Computed values

An O atom (bonded to 3 In and 1 Ga at 2.06 to 2.31 Å) in amorphous mixed oxide of indium, gallium and zinc in the atomic proportions 10:1:1 (pristine, quenched model 7) was studied in HSE06 on r²SCAN geometries (remark: such values missed their lab check; a learned potential made the glass), where its ¹⁷O quadrupolar coupling constant C_Q equals 1.86 MHz. An O atom (bonded to 1 In, 1 Ga and 1 Zn; to 1 In, 1 Ga and 2 Zn without the defect; 1.76 Å from the defect) at interstitial H (charge -1; as a hydroxyl; nearest metals Zn at 2.3 Å, Zn at 2.4 Å, Zn at 2.5 Å, In at 2.9 Å and Zn at 2.9 Å) in amorphous mixed oxide of indium, gallium and zinc in the atomic proportions 5:1:6 was studied in r2SCAN (remark: such values missed their lab check; a learned potential made the glass; it may ionize in a larger cell; metals trap two of the electrons, and in HSE06 such forms are almost never as stable as charge +1; includes a lasting rearrangement of the glass), where its ¹⁷O quadrupolar coupling constant C_Q equals 4.87 MHz and its quadrupole asymmetry parameter η equals 0.10. An O atom (bonded to 1 Ga and 2 Zn; to 1 Ga and 3 Zn without the defect; 2.50 Å from the defect) at an O vacancy (charge +2; the missing O was bonded to 2 Ga and 1 Zn; nearest metals Ga at 1.9 Å, Zn at 2.2 Å, Zn at 3.3 Å, Zn at 3.5 Å and Zn at 3.5 Å) in amorphous ternary oxide containing gallium and zinc in a mole ratio of 1 to 5 was studied in LAK on r²SCAN geometries (remark: such values missed their lab check; a learned potential made the glass; includes a lasting rearrangement of the glass), where its ¹⁷O quadrupolar coupling constant C_Q equals 5.27 MHz. An O atom (bonded to 2 In and 1 Ga; 2.87 Å from the defect) at interstitial H (charge -1; as H on metal; nearest metals Zn at 1.7 Å, In at 2.0 Å, Ga at 3.0 Å, In at 3.3 Å and Zn at 3.4 Å) in amorphous mixed oxide of indium, gallium and zinc in the atomic proportions 3:2:1 was studied in HSE06 on r²SCAN geometries (remark: such values missed their lab check; a learned potential made the glass; usually not the lowest form at this charge; includes a lasting rearrangement of the glass), where its ¹⁷O quadrupolar coupling constant C_Q equals 5.15 MHz. Within HSE06 on r²SCAN geometries, an O atom (bonded to 2 Ga and 1 Zn; 3.10 Å from the defect) at an O vacancy holding one H (charge +1; as H on metal; the missing O was bonded to 1 Ga and 2 Zn; nearest metals Zn at 1.6 Å, Zn at 1.9 Å, Ga at 2.8 Å, Ga at 3.2 Å and Ga at 3.4 Å) in amorphous ternary oxide containing gallium and zinc in a mole ratio of 1 to 1 (remark: such values missed their lab check; a learned potential made the glass; includes a lasting rearrangement of the glass; the sign means little, as η is near 1) is found to have a ¹⁷O quadrupolar coupling constant C_Q of -4.14 MHz. Within LAK on r²SCAN geometries, an O atom (bonded to 2 Ga and 1 Zn; 3.96 Å from the defect) at an O vacancy (charge 0; the missing O was bonded to 2 Ga and 1 Zn; nearest metals Ga at 1.6 Å, Ga at 1.6 Å, Zn at 2.3 Å, Ga at 2.9 Å and Ga at 3.2 Å) in amorphous ternary oxide containing gallium and zinc in a mole ratio of 5 to 1 (remark: such values missed their lab check; a learned potential made the glass) is found to have a ¹⁷O quadrupolar coupling constant C_Q of 4.44 MHz. An O atom (bonded to 1 In, 3 Ga and 1 Zn at 1.95 to 2.34 Å) in amorphous mixed oxide of indium, gallium and zinc in the atomic proportions 2:3:1 (pristine, quenched model 3) was studied in r2SCAN (remark: such values missed their lab check; a learned potential made the glass), where its ¹⁷O quadrupolar coupling constant C_Q equals 2.29 MHz and its quadrupole asymmetry parameter η equals 0.88. An O atom (bonded to 3 Ga; 3.99 Å from the defect) at interstitial H (charge +1; as a hydroxyl; nearest metals Ga at 2.4 Å, Ga at 2.5 Å, Ga at 2.7 Å, Ga at 3.0 Å and Ga at 3.5 Å) in amorphous-phase Ga2O3 was studied in r2SCAN (remark: such values missed their lab check; a learned potential made the glass; includes a lasting rearrangement of the glass), where its ¹⁷O quadrupolar coupling constant C_Q equals 5.52 MHz and its quadrupole asymmetry parameter η equals 0.21. Within r2SCAN, an O atom (bonded to 3 In and 1 Zn at 1.94 to 2.30 Å) in amorphous ternary oxide containing indium and zinc in a mole ratio of 2 to 1 (pristine, quenched model 3) (remark: such values missed their lab check; a learned potential made the glass; the sign means little, as η is near 1) is found to have a ¹⁷O quadrupolar coupling constant C_Q of 2.29 MHz and a quadrupole asymmetry parameter η of 0.99. Within LAK on r²SCAN geometries, an O atom (bonded to 1 In and 2 Ga; 3.03 Å from the defect) at interstitial H (charge +1; as a hydroxyl; nearest metals Ga at 2.5 Å, Ga at 2.6 Å, In at 2.8 Å, Ga at 2.8 Å and In at 2.9 Å) in amorphous ternary oxide containing indium and gallium in a mole ratio of 1 to 5 (remark: such values missed their lab check; a learned potential made the glass) is found to have a ¹⁷O quadrupolar coupling constant C_Q of 5.02 MHz. Within LAK on r²SCAN geometries, an O atom (bonded to 3 In and 1 Ga; 3.54 Å from the defect) at an O vacancy (charge +2; the missing O was bonded to 2 In and 2 Ga; nearest metals Ga at 2.3 Å, Ga at 2.3 Å, In at 2.4 Å, In at 2.4 Å and In at 3.6 Å) in amorphous ternary oxide containing indium and gallium in a mole ratio of 2 to 1 (remark: such values missed their lab check; a learned potential made the glass) is found to have a ¹⁷O quadrupolar coupling constant C_Q of 2.20 MHz. An O atom (bonded to 3 In and 1 Zn; 3.60 Å from the defect) at two interstitial H from a split H2 (charge 0; as one H on metal and a hydroxyl; the metals nearest to either H are Zn at 1.6 Å, In at 2.7 Å, In at 2.8 Å, Zn at 2.8 Å and In at 3.1 Å) in amorphous In-Ga-Zn oxide (In:Ga:Zn = 2:1:2) was studied in r2SCAN (remark: such values missed their lab check; a learned potential made the glass), where its ¹⁷O quadrupolar coupling constant C_Q equals 3.11 MHz and its quadrupole asymmetry parameter η equals 0.28. An O atom (bonded to 1 In and 2 Ga; 2.71 Å from the defect) at interstitial H (charge +1; as a hydroxyl; nearest metals Ga at 2.3 Å, Ga at 2.6 Å, In at 2.7 Å, Ga at 2.8 Å and In at 3.0 Å) in amorphous mixed oxide of indium, gallium and zinc in the atomic proportions 1:2:1 was studied in HSE06 on r²SCAN geometries (remark: such values missed their lab check; a learned potential made the glass), where its ¹⁷O quadrupolar coupling constant C_Q equals 5.33 MHz. Within HSE06 on r²SCAN geometries, an O atom (bonded to 2 In and 2 Zn at 1.99 to 2.23 Å) in amorphous mixed oxide of indium, gallium and zinc in the atomic proportions 2:1:3 (pristine, quenched model 5) (remark: such values missed their lab check; a learned potential made the glass) is found to have a ¹⁷O quadrupolar coupling constant C_Q of 2.62 MHz. An O atom (bonded to 2 In and 1 Ga; 2.95 Å from the defect) at an O vacancy holding one H (charge +1; as H on metal; the missing O was bonded to 2 In, 1 Ga and 1 Zn; nearest metals Ga at 1.7 Å, In at 2.2 Å, In at 2.3 Å, Zn at 2.7 Å and Ga at 3.2 Å) in amorphous In-Ga-Zn oxide (In:Ga:Zn = 3:1:1) was studied in LAK on r²SCAN geometries (remark: such values missed their lab check; a learned potential made the glass; includes a lasting rearrangement of the glass), where its ¹⁷O quadrupolar coupling constant C_Q equals 4.65 MHz. An O atom (bonded to 4 In; 3.28 Å from the defect) at an O vacancy holding one H (charge -1; as H on metal; the missing O was bonded to 3 In and 1 Zn; nearest metals In at 1.9 Å, Zn at 2.2 Å, In at 2.3 Å, In at 2.5 Å and Ga at 3.2 Å) in amorphous mixed oxide of indium, gallium and zinc in the atomic proportions 4:1:1 was studied in HSE06 on r²SCAN geometries (remark: such values missed their lab check; a learned potential made the glass; it may ionize in a larger cell; metals trap two of the electrons, and in HSE06 such forms are almost never as stable as charge +1), where its ¹⁷O quadrupolar coupling constant C_Q equals 2.76 MHz.